DFT results

Task: estimate the DFT (r2SCAN) result for ordered Sn0.5SiGe1.5C in Pmm2.
Answer: mean Ge NN distance 2.280 Å

Task: estimate the DFT (r2SCAN) result for Ge3Si4C3 in Cm.
Answer: mean Ge NN distance 2.123 Å

Q: What does DFT (PBEsol) give for ordered Sr0.5Ca0.5Si0.75Ge0.25N in Pm?
A: The mean Ge NN distance is 1.859 Å and the mean Si NN distance is 1.713 Å.

Task: estimate the DFT (r2SCAN) result for Y5Ge4 in C2/m.
Answer: mean Ge NN distance 2.685 Å

Q: What does DFT (r2SCAN) give for CSiGe2 in Pmn21?
A: The mean Ge NN distance is 2.053 Å.